Calculated properties

Within GGA-PBE, orthorhombic iron cobalt boride FeCoB2 (Amm2, no. 38) (remark: without LO-TO splitting) is found to have a highest-frequency Γ mode without LO–TO splitting of 699 1/cm. Within GGA-PBEsol, tetragonal CaSrPCl (P4/mmm, no. 123) (remark: without LO-TO splitting) is found to have a highest-frequency Γ mode without LO–TO splitting of 250 1/cm. Within MEAM (force field), rhombohedral Fe-Co compound FeCo6 (R-3m, no. 166) (remark: without LO-TO splitting) is found to have a highest-frequency Γ mode without LO–TO splitting of 351 1/cm. tetragonal strontium hafnium titanium oxide Sr2HfTiO6 (I4/m, no. 87) was studied in GGA-PBEsol (remark: without LO-TO splitting), where its highest-frequency Γ mode without LO–TO splitting equals 823 1/cm. Within PET-MAD-S 1.6 (machine-learned potential), tetragonal AlIn4P2As3 (I-4m2, no. 119) (remark: without LO-TO splitting) is found to have a highest-frequency Γ mode without LO–TO splitting of 363 1/cm. Within PET-MAD-S 1.6 (machine-learned potential), tetragonal lead palladium arsenide PbPd2As2 (P4/nmm, no. 129) (remark: without LO-TO splitting) is found to have a highest-frequency Γ mode without LO–TO splitting of 196 1/cm. orthorhombic lanthanum titanium silicide LaTiSi2 (Pmn21, no. 31) was studied in PET-MAD-S 1.6 (machine-learned potential) (remark: without LO-TO splitting), where its highest-frequency Γ mode without LO–TO splitting equals 341 1/cm. MoSeTe (Pmn21) was studied in PET-MAD-S 1.6+D3(BJ) (machine-learned potential) (remark: without LO-TO splitting), where its highest-frequency Γ mode without LO–TO splitting equals 305 1/cm.